* trigonal CaMgCoF6 (space group P-31c): r²SCAN+U E(VB) − E(VB−1) in the spin channel of the valence-band maximum 0.00 eV, E_VBM − E_VBM(opposite spin) 0.87 eV
* triclinic TlAg2(CO3)2 (space group P-1): DFT-r2SCAN E(VB) − E(VB−1) in the spin channel of the valence-band maximum 0.06 eV
* cubic BiCu7O12 (space group Im-3): DFT-r2SCAN E(VB) − E(VB−1) in the spin channel of the valence-band maximum 0.00 eV
* monoclinic ZnMnF5 (space group P21/c): r²SCAN+U E(VB) − E(VB−1) in the spin channel of the valence-band maximum 0.00 eV